FeCs2F6 (P-3m1, trigonal), (11-20)-oriented surface, 12.2 Å slab
functional: r2SCAN meta-GGA
E_vac − E_VBM: 6.2 eV

Co3RhMn4 (I4/mmm, tetragonal), (100)-oriented surface, 6.1 Å slab
functional: HSE06 hybrid DFT
WF: 4.1 eV

Li2Ba2ZrS5 (C2/m), (010) surface, 8.0 Å film
functional: HSE06 hybrid DFT
calculated electronic band gap: 3.1 eV

In4AlP2Sb3 (P1), neutral P vacancy (next to 4 In), 30-atom cell
functional: r2SCAN meta-GGA
average outward displacement of the defect's nearest neighbors: -0.319 Å
maximum host-atom displacement: 0.734 Å

ULi3O4 (I4/mmm, tetragonal), (100)-oriented surface, 4.4 Å slab
functional: TASK
E_vac − E_VBM: 2.2 eV

LaRhNiAl2 (P4/nmm), (100) surface, 8.5 Å film
functional: r2SCAN meta-GGA
WF: 3.8 eV

Zr2Pd2InSb (I-42d), Cu substituting for Pd, 1 in 8
functional: HSE06 hybrid DFT
calculated HOMO-LUMO energy gap ΔEHL: 0.000 eV

NiRu3Mo2 (P3m1, trigonal), (11-20)-oriented surface, 8.1 Å slab
functional: HSE12s
electronic density of states near the Fermi level (within about 0.2 eV): 0.770 states/eV per atom